Compound	Space group	System	Method	Remark	Substitutional energy [eV]
Nb2AlC MAX phase	-	Pb on the Al site, 1 of 8 replaced	PBEsol	-	1.07
cristobalite-type germania	P41212	P on the Ge site, 1 of 8 replaced	HSE06	-	0.36
L21 TiCu2Al	-	Sn on the Al site, 1 of 8 replaced	HSE06	-	0.77
Si2C (disilicon carbide)	I-4m2	Ga on the Si site (next to 4 C), 1 of 20 replaced	TM	doubtful: it includes the strain energy of another functional's geometry	0.17
Ga3AlAs2Sb2	C2	Zn on the Ga site (site 2 of 2), 1 of 12 replaced	PBEsol	-	0.54
ZrI2Cl	Ama2	Hf on the Zr site, 1 of 8 replaced	r²SCAN+SOC	doubtful: it includes the strain energy of another functional's geometry	0.37
B5P3AsSb	R3m	Si on the P site (site 3 of 3), 1 of 12 replaced	r²SCAN+D3(BJ)-ATM+SOC	-	1.19
Zn5STe4	Cm	Ga substituting for Zn (next to 4 Te), 1 in 25	PBEsol	doubtful	1.09
Mg2NiBr6	C2/m	Te on the Br site (next to 2 Mg and 1 Ni), 1 of 18 replaced	rVV10	-	2.59
MgHgSe2	Pmn21	Cl on the Se site (next to 1 Hg and 3 Mg), 1 of 16 replaced	vdW-DF	doubtful: it includes the strain energy of another functional's geometry	-0.46
Sc2PbZrO6	Pmn21	S on the O site (site 1 of 4), 1 of 24 replaced	r²SCAN	-	3.66
Cr5B6	Cmmm	Ni on the Cr site (site 2 of 3), 1 of 20 replaced	r²SCAN	doubtful: it includes the strain energy of another functional's geometry	0.67